Calculated properties

We ran DFT-PBEsol on HfMo [Pm-3m] and found that its atomic volume is 17.7 Å³/atom. We ran optB88-vdW on 1T''-NbTe2 (-0.8% (001) biaxial strain) and found that its density of states within about 0.2 eV of the Fermi energy is 0.442 states/eV per atom, its elastic strain energy is 0.992 meV atom⁻¹ and its average in-plane stress (σxx + σyy)/2 (tensile > 0) is -0.760 GPa. We ran DFT-PBEsol on Fe2CoPd [R-3m] (cell parameters taken from Fe2CoNi) (remark: doubtful) and found that its electron spin polarization in an energy window around EF is 20.91 %. When θ-Ni2Si [P63/mmc] is calculated with DFT-PBE, the density of states within about 0.2 eV of the Fermi energy is 0.547 states/eV per atom.